First-principles data

Task: estimate the r2SCAN result for C12H24Br2CaN6O7 [C2] (remark: signs depend on the cell's orientation).
Answer: SHG tensor component d22 0.58 pm/V, SHG tensor component d16 -0.40 pm/V, SHG tensor component d23 -0.09 pm/V and SHG tensor component d14 0.03 pm/V

Task: estimate the r2SCAN result for ordered CuAlTe1.5S0.5 [#5] (remark: signs depend on the cell's orientation).
Answer: SHG tensor component d14 15.9 pm/V, SHG tensor component d23 12.9 pm/V, SHG tensor component d22 12.5 pm/V and SHG tensor component d16 -4.16 pm/V

Q: What does r2SCAN give for Ba5HfN4F2 [#38] (remark: signs depend on the cell's orientation)?
A: The SHG tensor component d32 is -46.1 pm/V, the SHG tensor component d31 is 23.2 pm/V and the SHG tensor component d33 is 1.93 pm/V.

Task: estimate the r2SCAN result for Pb5I2F8 [#160] (remark: signs depend on the cell's orientation).
Answer: SHG tensor component d31 4.61 pm/V, SHG tensor component d33 -3.70 pm/V and SHG tensor component d22 -0.11 pm/V

Task: estimate the r2SCAN result for Ca4HoO(BO3)3 [#8] (remark: signs depend on the cell's orientation).
Answer: SHG tensor component d12 1.79 pm/V, SHG tensor component d32 1.13 pm/V, SHG tensor component d13 -0.87 pm/V, SHG tensor component d11 -0.68 pm/V, SHG tensor component d33 -0.64 pm/V and SHG tensor component d31 -0.59 pm/V

Q: What does r2SCAN give for sodalite-type Na4Ga3Ge3O12Cl (remark: signs depend on the cell's orientation)?
A: The SHG tensor component d14 is 1.18 pm/V.

Q: What does r2SCAN give for ZrW2O8 [#31] (remark: signs depend on the cell's orientation)?
A: The SHG tensor component d33 is -2.55 pm/V, the SHG tensor component d31 is -0.35 pm/V and the SHG tensor component d32 is -0.24 pm/V.

Q: What does r2SCAN give for ordered Mg0.25Zn0.75S [#6] (remark: signs depend on the cell's orientation)?
A: The SHG tensor component d11 is -6.78 pm/V, the SHG tensor component d33 is 3.29 pm/V, the SHG tensor component d12 is 3.21 pm/V, the SHG tensor component d13 is 3.00 pm/V, the SHG tensor component d32 is -2.89 pm/V and the SHG tensor component d31 is -0.09 pm/V.

Q: What does r2SCAN give for Mg3GeTe4 [#121] (remark: signs depend on the cell's orientation)?
A: The SHG tensor component d14 is 4.85 pm/V.

Task: estimate the r2SCAN result for LiAlSe2 [Pna21] (remark: signs depend on the cell's orientation).
Answer: SHG tensor component d33 5.58 pm/V, SHG tensor component d31 -3.54 pm/V and SHG tensor component d32 -3.20 pm/V

Task: estimate the r2SCAN result for CsXeF7 [#198] (remark: signs depend on the cell's orientation).
Answer: SHG tensor component d14 0.30 pm/V

Q: What does r2SCAN give for BiAuSeS [#160] (remark: signs depend on the cell's orientation)?
A: The SHG tensor component d22 is -13.0 pm/V, the SHG tensor component d31 is -1.27 pm/V and the SHG tensor component d33 is -0.87 pm/V.

Task: estimate the r2SCAN result for AgGaSnTe4 [#82] (remark: signs depend on the cell's orientation).
Answer: SHG tensor component d14 192 pm/V and SHG tensor component d31 -60.9 pm/V

Task: estimate the r2SCAN result for BaSrMgSi2O7 [#4] (remark: signs depend on the cell's orientation).
Answer: SHG tensor component d22 -0.26 pm/V, SHG tensor component d23 0.23 pm/V, SHG tensor component d16 -0.10 pm/V and SHG tensor component d14 -0.09 pm/V

Task: estimate the r2SCAN result for ZnMoTeO6 [#18] (remark: signs depend on the cell's orientation).
Answer: SHG tensor component d14 6.36 pm/V

Q: What does r2SCAN give for ordered Sr3.5Ca0.5PdO6 [#155] (remark: signs depend on the cell's orientation)?
A: The SHG tensor component d11 is 0.57 pm/V.